DFT results

Formula; Space group; Case; Theory; Result
Ge2SiP3; Cm; -; r2SCAN+rVV10; hole mass (harmonic mean over directions) 0.263 m_e
4H-Ag(0001); -; 16.5 Å thick film; PBEsol; "mean distance to the nearest neighbour 2.852 Å; distance between the film's outermost nuclei 14.12 Å; shortest distance between two atoms 2.852 Å"
orthorhombic VGeSi(110); F222; 6.1 Å thick film; PBE; "mean distance to the nearest neighbour 2.451 Å; distance between the film's outermost nuclei 5.886 Å; shortest distance between two atoms 2.427 Å"
hexagonal ordered Sn₀.₅Ge₀.₅(0001); P-6m2; H-capped slab of thickness 21.1 Å; WC; calculated band gap 0.00 eV